At the DFT (r2SCAN) level, trigonal intermetallic Sc2Pd4GaAl in P-3m1 shows a 4p orbital population per Ga atom (occupied states) of 2.3, an occupied Ga 4p band center relative to the Fermi level of -3.13 eV, a 3p orbital population per Al atom (occupied states) of 2.2 and an occupied Al 3p band center relative to the Fermi level of -3.12 eV.